{"formula": "antipolar o-HfO2 (Pbca) with 3.12% Co cation substitution compensated by 1.56% vacancies on the O sublattice", "case": "stress-free, one quasi-random Hf31CoO63 cell", "xc": "DFT (r2SCAN)", "remark": "not checked against measurements", "shortest pseudocubic lattice parameter [Å]": 5.003, "pseudocubic lattice parameter b_pc, with a_pc ≤ b_pc ≤ c_pc [Å]": 5.072, "maximum pseudocubic lattice parameter [Å]": 5.223}
{"formula": "gaseous HfF4", "case": "10 Pa in 100 Pa of N2", "xc": "r2SCAN-D4//PBE0-D3(BJ)", "remark": "not checked against measurements", "equilibrium monomer fraction at 100 °C (log10, fraction of formula units)": -1.1, "equilibrium monomer fraction at 200 °C (log10, fraction of formula units)": 0.0, "equilibrium monomer fraction at 300 °C (log10, fraction of formula units)": 0.0, "equilibrium monomer fraction at 400 °C (log10, fraction of formula units)": 0.0}
{"formula": "zinc sulfide", "sg": "P63mc", "case": "four-layer ABC-stacked (cubic) inclusion on (0001), both faces together", "xc": "HSE06 on r2SCAN geometries", "electron potential-energy step across the fault, towards the cation face [eV]": -0.057}
{"formula": "silicon", "case": "Zn_Si defect, charge -1, spin 1/2, about Cs symmetry, nucleus: Si with 4 Si at 2.35 to 2.36 Å, 3.8 Å from the atom with the most spin", "xc": "hybrid DFT (HSE06)", "remark": "the isotropic part lacks core polarization", "²⁹Si isotropic hf coupling (A_xx + A_yy + A_zz)/3 [MHz]": -14.4, "²⁹Si dipolar hyperfine coupling T (A∥ = a_iso + 2T) [MHz]": -4.46}
{"formula": "gaseous ZnHMe", "case": "name: hydrido(methyl)zinc", "xc": "binary-encounter-Bethe (BEB) theory on Hartree-Fock orbitals with an ωB97M-V threshold", "remark": "not checked against measurements", "total electron-impact ionization cross section Q_ion(12 eV) [Å²]": 0.294, "total electron-impact ionization cross section Q_ion(15 eV) [Å²]": 1.03, "total electron-impact ionization cross section Q_ion(20 eV) [Å²]": 2.49, "total electron-impact ionization cross section Q_ion(30 eV) [Å²]": 4.48, "total electron-impact ionization cross section Q_ion(50 eV) [Å²]": 6.07, "total electron-impact ionization cross section Q_ion(70 eV) [Å²]": 6.41}
{"formula": "CH3CH(CH3)OH* dissociation to CH3CH(CH2)OH* + H* at the (111) surface of iridium", "xc": "harmonic transition-state theory on rev-vdW-DF2", "remark": "this method missed its lab check on barriers", "log10 k_f(200 °C) in s⁻¹": 6.1, "log10 k_f(300 °C) in s⁻¹": 7.2, "log10 k_f(400 °C) in s⁻¹": 7.9, "log10 of the site-normalized backward rate constant in s⁻¹ at unit coverages, 300 °C": 5.5, "log10 of the reactive sticking coefficient at 300 °C": -2.4}
{"formula": "surface dissociation step Si3H8* + * → SiH3SiH2SiH2* + H* on Ni/Si-terminated NiSi(111)", "xc": "RPBE//rev-vdW-DF2", "energy of the activated complex relative to the reactant in the gas phase [eV]": 0.38}
{"formula": "Si-Si bond oxidation by Br2 in water (silicon cluster model Si(SiH3)2(OH)-SiH3)", "case": "3 further explicit waters, etchant at 1 mol/L, one-step oxidation", "xc": "ωB97M-V/C-PCM//B3LYP-D4", "remark": "this method missed its lab check; the change with temperature is unreliable", "log10 of the Eyring rate constant per bond (s⁻¹) at 80 °C and 1 M etchant": -0.6}
{"formula": "gas-phase reaction MoBr5 → MoBr4 + Br", "xc": "ωB97M-V//PBE0-D3(BJ)", "remark": "unsure, as CCSD(T) disagrees", "DH_298 (bond dissociation enthalpy) [kJ/mol]": 92.2, "reaction Gibbs free energy at 298 K and 1 bar [kJ/mol]": 56, "reaction Gibbs free energy at 500 K and 1 bar [kJ/mol]": 32, "reaction Gibbs free energy at 700 K and 1 bar [kJ/mol]": 9}
{"formula": "surface dissociation step HfHNCl* + * → HfHN* + Cl* on Hf/N-terminated HfN(100)", "xc": "harmonic transition-state theory on r2SCAN+rVV10//rev-vdW-DF2", "remark": "the same calculation in rev-vdW-DF2 missed its lab check on barriers; the program warned about an electronic state", "log10 k_f(200 °C) in s⁻¹": 4.0, "log10 k_f(300 °C) in s⁻¹": 5.5, "log10 k_f(400 °C) in s⁻¹": 6.6, "log10 of the site-normalized backward rate constant in s⁻¹ at unit coverages, 300 °C": 9.0}
{"formula": "the gas-phase abstraction WF6 + SiCl3 → WF5 + SiCl3F", "xc": "ωB97M-V//ωB97X-D3(BJ)", "Eckart transmission coefficient for the highest-energy transition state at 100 °C": 1.1, "Eckart transmission coefficient for the highest-energy transition state at 200 °C": 1.1, "Eckart transmission coefficient for the highest-energy transition state at 300 °C": 1.1, "Eckart transmission coefficient for the highest-energy transition state at 400 °C": 1}
{"formula": "InGaZnO4 in a low-density amorphous state at 4.75 g/cm³", "case": "Ga atom (bonded to 4 O at 1.81 to 1.92 Å), defect-free, quenched sample 1", "xc": "r2SCAN with semicore states", "remark": "such values missed their lab check; a learned potential made the glass; the sign means little, as η is near 1", "NQCC C_Q for Ga-71 [MHz]": 19.3}
{"formula": "amorphous SiO2 film surface with an areal OH density of 4.1/nm²", "case": "reaction OH* + triazole → C2H2N3* + H2O (triazole = 1,2,4-triazole), 1.45 nm² cell", "xc": "ωB97M-V//r2SCAN+rVV10", "remark": "not checked against measurements; one patch of a glass that a learned potential made; the slab has a lower form", "ΔE_r for forming the adsorbed products from the non-interacting reactants [eV]": -0.21, "reaction energy to the fully separated products, referenced to the separated reactants [eV]": 0.46, "net reaction energy with reactants and products at infinite separation and the surface annealed [eV]": 0.25, "energy required to desorb the gaseous product [eV]": 0.67}
{"formula": "m-hafnium oxide", "case": "P_O defect, on the O site with 4 Hf neighbours at a mean 2.20 Å, net spin 0 μB at charge +3 and 1 μB at charge +2, in a metastable form at charge +2", "xc": "HISS", "remark": "it has rearranged away from the named sites; one charge is never the lowest (negative U); the host also self-traps holes; such values missed their lab check", "vertical photoluminescence energy for hole capture at charge +2 [eV]": 3.90, "vertical photoionization energy for hole emission from charge state +3 [eV]": 6.29}
{"formula": "2,4-dimethyl-1,3-pentadiene adsorbed on bare Cu(111)", "case": "coverage 1.14 per nm², intact", "xc": "r2SCAN+rVV10", "energy cost of deforming the surface to its adsorbed geometry [eV]": 0.12, "deformation energy of the adsorbate [eV]": 0.22, "E_int between the deformed adsorbate and surface [eV]": -1.44, "adsorption energy contribution from nonlocal vdW correlation [eV]": -0.67}
{"formula": "trilayer slab of one MoS2 layer beneath two WS2 layers with atomic planes in the sequence AbA CaC AcA from bottom to top", "case": "sites lettered from the bottom, anions in capitals, strained to a common lattice", "xc": "HSE06 on r2SCAN+rVV10 geometries", "remark": "not checked against measurements", "absolute Γ-point VBM position (referenced to the vacuum above) [eV]": -5.632, "share of the VBM partial charge density in layer 1 from the bottom [%]": 16, "share of the VBM partial charge density in layer 2 from the bottom [%]": 60, "share of the VBM partial charge density in layer 3 from the bottom [%]": 24, "conduction band minimum at K relative to the top vacuum level [eV]": -4.153, "CBM weight on layer 1 from the bottom [%]": 100}
{"formula": "Be_Al substitutional defect at the 180° DW on (10-10) in wz-AlN", "case": "the zigzag inversion boundary IDB*, charge -1, one defect per 93 Å² of wall", "xc": "LDA on r2SCAN+rVV10 geometries", "remark": "not checked against measurements; uncorrected for its images' field, which can attract the wall", "defect binding energy at the domain wall, where positive values favour binding [eV]": 0.147, "energy difference between the two domains (absolute value) [eV]": 0.000}
{"formula": "180° DW on (21-30) in wurtzite-type BeO", "case": "an IDB* with a kink every 2½ cells, whose step moves those kinks, at -2% biaxial strain across the polar axis", "xc": "LDA on r2SCAN+rVV10 geometries", "remark": "not checked against measurements", "areal energy density of the domain wall [mJ/m²]": 309.4, "Peierls barrier of the domain wall per unit area [mJ/m²]": 231.9}
{"formula": "bare Mo(110)", "case": "surface Mo atom (bonded to 10 Mo, and to O and C of the adsorbate; 0.1 Å above the adsorbate-free surface's top heavy atom; one of 3 alike) beside intact adsorbed W(CO)6, coverage 0.89 per nm²", "xc": "r2SCAN on r2SCAN+rVV10 geometries", "remark": "partly dissociated, with a bond stretched by over 18%", "ground-state Bader charge of Mo [e]": 0.32, "Q_Bader of Mo (final state, incl. core-hole charge) [e]": -0.12, "CLS_max − CLS_min for Mo 3d5/2 over like atoms (initial state) [eV]": 0.09}
{"formula": "fluorinated rutile SnO2(110), with 9.3 F per nm²", "case": "reaction SnH2* + F* + H2(g) → SnH3* + HF(g) at a top Sn atom (originally bonded to 5 O and 1 F), 1.29 nm² cell", "xc": "r2SCAN+rVV10", "remark": "not checked against measurements; a state may be metastable; sensitive to the slab's thickness", "energy of reaction for ligand uptake [eV]": 2.26}
{"formula": "indium phosphide", "case": "Cd_In defect, charge -1, no free-carrier scattering", "xc": "r2SCAN + T-matrix and Boltzmann transport", "remark": "this method missed its lab check on dopants that give free carriers; the defect's scattering is probably a little low", "lattice thermal conductivity (LTC) with 1 × 10^17 defects/cm^3 at T = 300 K [W/(m K)]": 64.2, "phonon heat conductivity for 1 × 10¹⁸ defects per cubic centimetre at 300 K [W/(m K)]": 63.8, "lattice heat conductivity for 1 × 10¹⁹ defects per cubic centimeter at 300 K [W/(m K)]": 60.5, "lattice thermal conductivity (LTC) with 1 × 10^20 defects/cm^3 at T = 300 K [W/(m K)]": 44.5, "lattice thermal conductivity (LTC) with 1 × 10^21 defects/cm^3 at T = 300 K [W/(m K)]": 23.2}
{"formula": "one Pb atom on free-standing monolayer graphene with a V2 defect singly H-terminated at all 4 rim sites", "case": "where it lands", "xc": "r2SCAN+rVV10", "remark": "this method missed its lab check", "atom-to-midplane distance of the sheet [Å]": 2.15}
{"formula": "amorphous In-Ga-Zn-O (In:Ga:Zn = 1:3:2)", "case": "O atom (bonded to 2 Ga and 1 Zn; 2.79 Å from the defect) at an O vacancy holding two H (charge +2; as one H on metal and a hydroxyl; the missing O was bonded to 2 Ga and 1 Zn; nearest metals Ga at 1.9 Å, Ga at 2.0 Å, Zn at 2.9 Å, Ga at 3.3 Å and Ga at 3.3 Å)", "xc": "HSE06 on r2SCAN geometries", "remark": "such values missed their lab check; a learned potential made the glass", "NQCC C_Q for ¹⁷O [MHz]": 5.37}
{"formula": "Zr5Pb3Sn", "sg": "P63/mcm", "case": "r2SCAN structure", "xc": "r2SCAN + Boltzmann transport with a constant mean free path", "remark": "this method missed its lab check; the bands' parts of the mean Hall coefficient nearly cancel, so unequal scattering could change even its sign; so anisotropic that a polycrystal's value can lie far from the mean", "low-field Hall coefficient R_0 for H ∥ a at T = 295 K [×10⁻¹⁰ m³/C]": -0.237, "normal Hall coefficient at 295 K in a weak magnetic field parallel to c (negative for n-type conduction) [×10⁻¹⁰ m³/C]": 7.95, "ordinary R_H at 295 K (low-field limit, directional average, negative if electron-like) [×10⁻¹⁰ m³/C]": 2.49}